Calculated properties

LaYNi2 in Pm; LAK (remark: doubtful: it includes the strain energy of another functional's geometry); enthalpy of mixing ΔH_mix from the Cmcm end members LaNi and YNi: 16.05 meV/atom